We ran DD-PBE0 on H at an interstitial site in amorphous Ga-Zn oxide (Ga:Zn = 1:2 at. ratio) (number of atoms: 156, sample index: 3, Fermi level: CBM, reference: ½H2) (remark: a learned potential made the glass; not checked against measurements) and found that its formation energy of the charge -1 defect at its most stable site as an OH group with two electrons trapped alongside is -0.24 eV.
We ran HSE06 ΔSCF on r2SCAN+rVV10 geometries on a Ru atom (in a molecule with no bond to the surface; bonded to 8 C) of intact adsorbed RuCpEt(CO)2 on silanol-terminated SiO2 (α-cristobalite, (101) face) with 4.9 single ≡Si–OH sites per nm² (surface concentration Γ = 0.61 nm⁻²) (remark: its lab check passed, but had no case like this; its calibration, in a metal, may not carry over; less sure for a transition metal in a compound) and found that its binding energy Eb of the ruthenium 3d5/2 level with respect to the vacuum level of the surface without adsorbates (calibrated to one measured line) is 287.46 eV.
We ran r2SCAN meta-GGA on a Ga atom (bonded to 4 O; 3.99 Å from the defect) at interstitial H (charge -1; as a hydroxyl; nearest metals Ga at 2.4 Å, Ga at 2.8 Å, Zn at 2.8 Å, In at 2.9 Å and In at 3.1 Å) in amorphous In-Ga-Zn oxide (In:Ga:Zn = 2:3:1) (remark: not checked against measurements; a learned potential made the glass; it may ionize in a larger cell; metals trap two of the electrons, and in HSE06 such forms are almost never as stable as charge +1; includes a lasting rearrangement of the glass; without the cell's charged background, about 0.2 eV higher per unit of positive charge; with the core hole its sign may differ) and found that its ΔEB(Ga 1s, initial state) with respect to the pristine-film Ga average is -0.44 eV and its initial-state Ga 1s core-level binding energy shift relative to the same atom in the defect-free structure is -0.44 eV.
We ran r2SCAN+rVV10 with HSE06 band edges on an interstitial phosphorus atom in Ge4Se3S (space group No. 2) (chemically ordered alloy, elemental reservoirs (Δμi = 0 for all species)) (remark: a lower state may be missing; not checked against measurements) and found that its formation energy (EF = Eg/2) is 1.02 eV and its equilibrium charge state for a mid-gap Fermi level is -1 e.
We ran HISS on an O vacancy decorated with NH near the interface of amorphous ZrO2 on amorphous Al2O3 (in the amorphous Al2O3, 0.1 Å away from interface 1) (remark: one site in one model; shallow levels aren't counted) and found that its stable defect charge at EF − EV = 0, with EV that of a-ZrO2 is 2 e and its defect charge state with the Fermi level at the conduction band edge of amorphous ZrO2 is 0.00 e.
When HCOOH(ads) → HCO(ads) + OH(ads) on F-covered Mo(321), initial F coverage 10.8 atoms nm⁻² (simulation cell of 1.11 nm² in the surface plane) is calculated with harmonic transition-state theory on optB88-vdW//rev-vdW-DF2 (remark: the same calculation in rev-vdW-DF2 missed its lab check on clean surfaces' barriers; any barrier to entering the layer is left out), the log10 γ (reaction probability per gas-phase collision with the surface, no blocking by the layer, 300 °C) is -3.2.
We ran r2SCAN meta-GGA on an O atom (bonded to 2 In and 1 Ga at 1.89 to 2.18 Å) in amorphous indium gallium zinc oxide with an atomic ratio of In:Ga:Zn = 3:1:1 (defect-free, melt-quenched sample 5) (remark: such values missed their lab check; a learned potential made the glass) and found that its C_Q(¹⁷O) is 3.56 MHz and its ηQ is 0.26.
When the etch step F2(g) → 2 F (together on 1 S) (F2 breaking its F-F bond) on monolayer WS2 (1.39 nm² cell) is calculated with RPBE//r2SCAN+rVV10 (remark: not checked against measurements), the reaction energy from separated reactants to product is -0.99 eV.
When gaseous AsCl2(OiPr) (name: dichloro(isopropoxy)arsine) is calculated with ωB97M-V//ωB97X-D3(BJ), the Cl 3p contribution to the orbital from which the electron is removed in vertical ionisation is 51 %, the As 4p contribution to the orbital from which the electron is removed in vertical ionisation is 23 %, the As 4s contribution to the orbital from which the electron is removed in vertical ionisation is 15 %, the O 2p contribution to the orbital from which the electron is removed in vertical ionisation is 4 % and the r_rms of the orbital vacated on vertical ionisation is 2.0 Å.
We ran r2SCAN meta-GGA on Sr-doped polar orthorhombic Hf0.5Zr0.5O2 (Pca2₁) with Sr on 3.12% of cation sites and charge-compensating vacancies on 1.56% of O sites ((001) film, εxx = εyy = +2%, single SQS cell (Zr16Hf15SrO63), lowest unconstrained switching pathway found, 32 f.u. switched) (remark: not checked against measurements; the path passes a structure below both polar states; its saddle is one of uniform reversal) and found that its barrier height for polarization switching is 12.1 meV per formula unit.
When the reaction Si-N + H2 → Si-H + H-N of one molecule with one Si-N bond in a-SiCN:H with 21 at.% H (modeled as Si46N32C26H28) (for a single 1.94 Å bond selected for its low transition-state energy, attacked Si coordinated by 2 N and 2 C, leaving N by 3 Si at 103° and 144° to that bond) is calculated with transition-state theory on r2SCAN+rVV10 (remark: not checked against measurements; the glass is a bond-switching model; this glass's gap and easiest reactions may be those of defects; may be several orders of magnitude too high; no tunnelling or back reaction), the log10 of the reaction rate constant k in s⁻¹ at 25 °C, starting from the molecular precursor state beside the bond is -1.1 and the lg r at 25 °C (reaction frequency r per bond in s⁻¹, gas uptake equilibrated at 1 bar) is -14.5.
We ran r2SCAN on r2SCAN+rVV10 geometries on a free-standing (111) film of 6 cation layers cut from monoclinic (P21/c) HfO2 (bare, doped with 2 Y for Hf and 1 O vacancy per 49 Å² cell, dopants in the second cation layer) (remark: not checked against measurements) and found that its dopant formation energy with bixbyite Y2O3 as source and monoclinic HfO2 as sink is 0.161 eV per Y and its vacuum-level offset of the doped film minus that of the undoped film (dopant-side face relative to the opposite face) is -0.83 eV.